PET-OMat-S (machine-learned potential) predicts that Hf3TiPd2 (space group P4mm) has a softest optical mode frequency at q = 0 (negative if unstable) of 60.04 1/cm.